DFT results

We ran r2SCAN meta-GGA on the tetragonal ThFe<sub>4</sub>P<sub>2</sub> (100) surface [No. 136] and found that its surface energy is 1.59 J/m2.